Calculated properties

Calculations on gaseous MnCp(CO)(PF3) (name: carbonyl(cyclopentadienyl)(trifluorophosphine)manganese) with ωB97X-D3(BJ) (remark: a ground state's spin is unsure) yield a Hirshfeld spin population of the CO ligand of 0.08 and a trifluorophosphine ligand spin population (Hirshfeld) of 0.04.